First-principles data

Compound; System; Functional; Remark; Hirshfeld moment of Rh [μB]; Net spin moment [μB]
one Rh atom on a free-standing octahedral (1T) HfSe2 monolayer missing one Se atom from the upper face and a nearest Se atom from the lower face; where it lands; r²SCAN+rVV10; the spin state depends on the k-mesh; 0.01; 1
Rh single atom on pristine 1T-phase TiS2 monolayer, free-standing; where it lands; r²SCAN+rVV10; the spin state depends on the k-mesh; 0.00; 0